Calculated properties

With DFT-PBEsol, we obtain for LiSc3Al3Ge2 (space group P-62m) a formation energy of -0.59 eV/atom.
With DFT-r2SCAN, we obtain for CaAs3 (space group #12) a formation energy of -0.67 eV/atom.
With DFT-PBEsol, we obtain for Tc3Pt4B2 (space group R-3m) a formation energy of -0.23 eV/atom.
Calculations on SnPbTe4 (space group #156) with r2SCAN+rVV10 yield a formation energy of -0.12 eV/atom.
With DFT-r2SCAN, we obtain for YAB (yttrium aluminium borate) a formation energy of -3.09 eV/atom.
In experiments on GeTe (R3m), the formation enthalpy is -33.5 kJ/mol. With r2SCAN+rVV10, we obtain for rock-salt germanium(II) telluride a formation energy of -0.02 eV/atom.
With DFT-r2SCAN, we obtain for TlPd (space group #191) a formation energy of -0.25 eV/atom.
With DFT-r2SCAN, we obtain for iron tetraphosphide (space group #14) a formation energy of -0.29 eV/atom.
With DFT-r2SCAN, we obtain for Th3ScPb3Bi (space group Pm-3m) a formation energy of -0.51 eV/atom.
Calculations on SbSO4F (space group #2) with r2SCAN+rVV10 yield a formation energy of -1.64 eV/atom.
Calculations on ScTlS2 (space group #166) with r2SCAN+rVV10 yield a formation energy of -1.60 eV/atom.
Calculations on HfYN2 (space group #166) with DFT-r2SCAN yield a formation energy of -1.98 eV/atom.
Calculations on PdNaPS4 (space group #140) with DFT-r2SCAN yield a formation energy of -0.68 eV/atom.
With DFT-PBEsol, we obtain for ThAsSe (space group #129) a formation energy of -1.46 eV/atom.
With r2SCAN+rVV10, we obtain for Ti2Ca2P2H (space group #139) a formation energy of -1.04 eV/atom.
As measured, Mg2Pb (antifluorite, Fm-3m) has a formation enthalpy of -52.72 kJ/mol (300 K). Calculations on dimagnesium plumbide (space group #62) with DFT-r2SCAN yield a formation energy of -0.11 eV/atom.